Calculated properties

[DFT (r2SCAN)] ScGaTi4Nb2O16 (P2, monoclinic): computed band-gap energy = 2.85 eV
[r2SCAN+rVV10] Li3Y4MgSn4Bi4 (P-42m, tetragonal): E_f = -0.70 eV per atom
[DFT (r2SCAN)] Pt5SiSb (P4/mmm, tetragonal): computed band-gap energy = 0.00 eV
[at 0 K, r2SCAN+rVV10] Sb3AsS6 (Pmc21, orthorhombic): largest clamped electro-optic coefficient = 35.42 pm/V, largest n³r at constant strain = 1296.8 pm/V, constant-strain n³r normalised by the permittivity along the field for the most favourable direction = 14.95 pm/V
[DFT (r2SCAN)] CuAlSi (P63/mmc, hexagonal): net magnetic moment μ = 0.00 μB/atom
[DFT (PBEsol)] Zn(OH)2·H2O (P1), (010) surface (remark: may be polar): surface energy σ = 0.94 J/m^2
[DFT (r2SCAN)] (11-20)-oriented SrBe4ZrO7 surface (P63mc, hexagonal): surface energy σ = 1.53 J/m^2
[DFT (r2SCAN)] Fe9AsTe7 (P4mm, tetragonal): density ρ = 5.97 g/cm^3, E_hull (compound itself excluded from the hull) = 30 meV/atom, cohesive energy per atom = 3.67 eV per atom
[hybrid DFT (HSE06)] ZnMn2WN4 (Pmn21, orthorhombic): E_f = -0.46 eV per atom
[DFT (r2SCAN)] Li7Sr3Mg3O3F13 (P4/nmm): elastic shear modulus = 52 GPa, elastic modulus = 128 GPa
[r2SCAN+rVV10] K2NaSb (F-43m, cubic): E_f = -0.56 eV per atom
[Boltzmann equation in r2SCAN] Ag2HgSiTe4 (Pmn21, orthorhombic): coherence fraction κC/(κP + κC) at room temperature from r2SCAN BTE calculations = 18.89 %, κL,max/κL,min at room temperature (r2SCAN, BTE) = 1.32, r2SCAN BTE phonon thermal conductivity κph in the direction of poorest heat conduction at room temperature = 0.42 W m-1 K-1, mean ratio of phonon line width to phonon frequency at room temperature (DFT-BTE, r2SCAN) = 7.07 %, orientation-averaged phonon thermal conductivity at room temperature from r²SCAN Boltzmann transport calculations = 0.50 W m-1 K-1
[DFT (r2SCAN)] CdAs2 (I4122): elastic shear modulus = 22 GPa, elastic modulus = 56 GPa
[hybrid DFT (HSE06)] Ba3Sb2 (Fddd, orthorhombic): computed band-gap energy = 0.95 eV
[hybrid DFT (HSE06)] Mg6ZrS8 (Fm-3m, cubic): average volume per atom = 18.9 Å³ per atom
[DFT (PBEsol)] In2Sb3O10 (P-421m, tetragonal): E_f = -1.50 eV per atom
[DFT (r2SCAN)] Sc2Si4O11 (P-1, triclinic): average volume per atom = 11.5 Å³ per atom
[DFT (r2SCAN)] TiGe7O16 (P2, monoclinic): E_f = -1.97 eV per atom
[Boltzmann equation in r2SCAN, with P's mass set to 14.8] AlC2P (I-42d, tetragonal), temperature: 300, grain: 20, mass of: P, mass: 14.8: r2SCAN Boltzmann-transport lattice thermal conductivity κ_lat at room temperature, averaged over x, y and z, with the mass of one element artificially changed = 205.07 W m-1 K-1, largest principal value of the r2SCAN BTE lattice thermal conductivity tensor at room temperature with the mass of one element artificially altered = 206.44 W m-1 K-1, lowest directional κL at room temperature (r2SCAN, phonon BTE, mass of one element altered) = 202.32 W m-1 K-1, κ_lat anisotropy ratio (max/min) at room temperature from the r2SCAN phonon BTE with mass substitution on a single element = 1.02, isotopically pure average lattice thermal conductivity at room temperature (r2SCAN, BTE, one element's mass changed) = 205.88 W m-1 K-1, average phonon linewidth-to-frequency ratio at room temperature from the r2SCAN Boltzmann transport equation with the mass of one element modified = 0.16 %
[vdW-DF-cx] Au4Sn (R-3m): density ρ = 16.34 g/cm^3, E_hull (compound itself excluded from the hull) = 46 meV/atom, density of states at the Fermi energy = 0.29 per eV per atom
[r2SCAN+rVV10] In2Te3Se2 (C2/m): net magnetic moment μ = 0.00 μB/atom
[DFT (r2SCAN)] (10-10)-oriented Co3Ni surface (P63/mmc, hexagonal): surface energy σ = 2.44 J/m^2
[HSE06+D3] SiS2F12 (Pnnm, orthorhombic): net magnetic moment μ = 0.00 μB/atom
[r2SCAN+U+rVV10] RbFeSiO4 (P21, monoclinic): density ρ = 3.54 g/cm^3, E_hull (compound itself excluded from the hull) = -6 meV/atom